InGa2As2Sb (I-4m2, tetragonal), Be substitutional on Ga, on 1 of 10 sublattice sites / r²SCAN+D3(BJ) (remark: doubtful) / substitution energy: 0.7 eV
In3Ga3P2Sb4 (Cm), Cd substituting for In (site 1 of 3), 1 in 9 / DFT-r2SCAN / substitution energy: 0.5 eV
Sn3ZnO4 (Amm2, orthorhombic), Ga substitutional on Zn (site 1 of 2), on 1 of 4 sublattice sites / rVV10 / substitution energy: 0.1 eV
CaRhGe3 (I4mm, tetragonal), Zr substitutional on Ca, on 1 of 5 sublattice sites / DFT-PBEsol / substitution energy: 0.9 eV
NiAg2Cu5 (Pmmm, orthorhombic), Zn substitutional on Cu (next to 2 Ag and 10 Cu), on 1 of 20 sublattice sites / r²SCAN+rVV10 / substitution energy: -0.4 eV
V2CrGaO6 (R3, rhombohedral), Ni substitutional on vanadium (site 1 of 2), on 1 of 8 sublattice sites / r²SCAN+rVV10 / substitution energy: 3.0 eV
2H-SnS2, Bi substitutional on Sn, on 1 of 9 sublattice sites / r²SCAN+rVV10 (remark: doubtful: it includes the strain energy of another functional's geometry) / substitution energy: 1.6 eV
Ba2BiTaO6 (R-3), Ir substituting for Ta, 1 in 4 / DFT-HSE06 / substitution energy: 8.8 eV
ZrCu2Zn10 (P-1, triclinic), Mg substitutional on Zn (10-fold site), on 1 of 20 sublattice sites / r²SCAN+SOC (remark: doubtful: it includes the strain energy of another functional's geometry) / substitution energy: 0.5 eV
MgZrRuRh (P4mm, tetragonal), Li substitutional on Mg, on 1 of 8 sublattice sites / DFT-HSE06 / substitution energy: 1.2 eV
CaSn2O4 (Imma), Sb substituting for Sn (6-fold site), 1 in 8 / DFT-r2SCAN (remark: doubtful) / substitution energy: 2.1 eV
Y2PtSi3 (P6/mmm, hexagonal), Co substitutional on Pt, on 1 of 4 sublattice sites / TM / substitution energy: 1.2 eV
Pt2S3 (C2/m, monoclinic), Se substitutional on S (site 3 of 3), on 1 of 18 sublattice sites / HSE06+D3(BJ) / substitution energy: 0.1 eV
L12 TaRh3 (Pm-3m), W substituting for Rh, 1 in 24 / PET-OMAD-S (machine-learned potential) / substitution energy: 1.4 eV
Hf3Te2 (I4/mmm, tetragonal), Sn substitutional on Hf (10-fold site), on 1 of 15 sublattice sites / BEEF-vdW / substitution energy: 1.1 eV
Ga6NP3As2 (Pm, monoclinic), Si substitutional on Ga (site 5 of 6), on 1 of 12 sublattice sites / SevenNet-0 (machine-learned potential) / substitution energy: -0.3 eV
Ga7P3As4 (Imm2, orthorhombic), Be substitutional on Ga (site 4 of 7), on 1 of 14 sublattice sites / DFT-PBEsol / substitution energy: 0.8 eV
La2Ag3Cu2 (C2/m, monoclinic), Pb substitutional on Ag (11-fold site), on 1 of 12 sublattice sites / rVV10 (remark: doubtful: it includes the strain energy of another functional's geometry) / substitution energy: -0.1 eV
stannite CuZn2InS4, Hg substitutional on Zn, on 1 of 8 sublattice sites / MS-PBEl (remark: doubtful: it includes the strain energy of another functional's geometry) / substitution energy: 1.4 eV
Hg3ZnS4 (P-43m, cubic), Cd substitutional on Zn, on 1 of 4 sublattice sites / PET-OMat-S+D3(BJ) (machine-learned potential) / substitution energy: 0.3 eV
NbVO5 (Pnma, orthorhombic), Bi substitutional on Nb, on 1 of 4 sublattice sites / DFT-HSE06 / substitution energy: 8.0 eV
Rb6HgS4 (P63mc, hexagonal), N substitutional on S (8-fold site), on 1 of 16 sublattice sites / r²SCAN+rVV10 (remark: doubtful: it includes the strain energy of another functional's geometry) / substitution energy: 4.9 eV
Mg2CdSe3 (Cc, monoclinic), As substitutional on Se (site 2 of 3), on 1 of 18 sublattice sites / r²SCAN+rVV10 (remark: doubtful: it includes the strain energy of another functional's geometry) / substitution energy: 2.9 eV
CaPd2NiGa4 (R-3m, rhombohedral), Co substitutional on Pd, on 1 of 8 sublattice sites / DFT-r2SCAN / substitution energy: 1.0 eV
Al8As3Sb5 (Pm), Bi substituting for Sb (site 2 of 4), 1 in 20 / N12 (remark: doubtful: it includes the strain energy of another functional's geometry) / substitution energy: 0.6 eV
In4Sn5 (I4/mmm), Ga substituting for Sn (next to 8 In and 4 Sn), 1 in 15 / DFT-HSE06 (remark: doubtful: it includes the strain energy of another functional's geometry) / substitution energy: 0.1 eV
BaRu4Sb12 (Im-3), Pt substituting for Ru, 1 in 8 / DFT-r2SCAN / substitution energy: -1.5 eV
NbNiTe5 (P21/m), Zn substituting for Ni, 1 in 4 / r²SCAN+rVV10 / substitution energy: 0.6 eV
HfSi2 (C2/c, monoclinic), Sb substitutional on Si (next to 4 Hf and 4 Si), on 1 of 20 sublattice sites / DFT-r2SCAN / substitution energy: 1.1 eV
Pd4Ag3Cu (C2/m), Au substituting for Ag (next to 4 Ag and 8 Pd), 1 in 12 / DFT-HSE06 / substitution energy: -0.1 eV
In5Ga2Sb7 (F222), Sn substituting for In (site 3 of 3), 1 in 15 / DFT-r2SCAN / substitution energy: 0.3 eV
W2MoVTe8 (P3m1, trigonal), Bi substitutional on Te (site 3 of 8), on 1 of 24 sublattice sites / r²SCAN+rVV10 / substitution energy: 1.3 eV